PbBi2O4 (space group #12) by HSE => mean distance d_avg of the 6 nearest atoms from the Pb site 2.586 angstrom
Pb2Sb2Te3S2 (space group #8) by r²SCAN => mean distance d_avg of the 6 nearest atoms from the Pb site 3.136 angstrom
PbBi4S7 (space group #8) by r2SCAN+rVV10 => mean distance d_avg of the 6 nearest atoms from the Pb site 2.935 angstrom
PbGe2SeTe2 (space group #8) by r²SCAN => mean distance d_avg of the 6 nearest atoms from the Pb site 3.137 angstrom
Pb2SiS4 (lead thiosilicate) (space group #11) by HSE => mean distance d_avg of the 6 nearest atoms from the Pb site 3.102 angstrom
BaPbTiSe4 (space group #11) by r²SCAN => mean distance d_avg of the 6 nearest atoms from the Pb site 3.195 angstrom
Mg2PbO4 (space group #12) by r²SCAN => mean distance d_avg of the 6 nearest atoms from the Pb site 2.198 angstrom
PbClI (space group #12) by rev-vdW-DF2 => mean distance d_avg of the 6 nearest atoms from the Pb site 3.080 angstrom